Computed values

With r2SCAN, we obtain for Ni2AuAg3Pd6In3 (Cm) a net magnetization of 0.19 μ_B/atom.
With PBEsol, we obtain for the (110) surface of Mn3Co5Ni2 (P4/mmm) (6.9 Å film) (remark: not the ground state) a net magnetization of 2.01 μ_B/atom.
In the lab, NiCo (Fm-3m) shows a saturation moment per atom of 1.2 μB (extrapolated to 0 K and infinite field, magnetic induction). Calculations on NiCo (C2/m, #12) with r2SCAN yield a net magnetization of 1.27 μ_B/atom.
With HSE06, we obtain for the (0 0 1) surface plane of Ni2Co5 (C2/m, #12) (16.2 Å thick layer) a net magnetization of 1.62 μ_B/atom.